First-principles data

trigonal AgSn2Sb2 [P-3m1], at 2 GPa by r²SCAN -> density of electronic states g(E) within roughly 0.2 eV on either side of the Fermi level 0.467 states/eV per atom
NbC [P63/mmc], on the lattice of NbN by GGA-PBEsol (remark: without LO-TO splitting) -> highest optical phonon frequency at Γ 637 1/cm